DFT results

## OH-terminated m-ZrO$_{2}$(-111) (4.5 bridging OH nm⁻²), surface Zr atom (bonded to 6 O; 1.2 Å below the adsorbate-free surface's top heavy atom) beside the adsorbed product of the step O-H* + (O)2Zr(C5H5)(NMe2)* → (O)3Zr(C5H5)* + HNMe2 (earlier: ZrCp(NMe2)3 binds at O-H and loses NMe2 as HNMe2, then the grafted group loses NMe2 as HNMe2 to another O-H), surface coverage 0.75 nm⁻²
HSE06 ΔSCF on r²SCAN+rVV10 geometries results
remark: its lab check passed, but had no case like this; the product may have lower forms; less sure for a transition metal in a compound
binding energy offset of the zirconium 3d5/2 photoemission peak from the substrate's own peak: 0.63 eV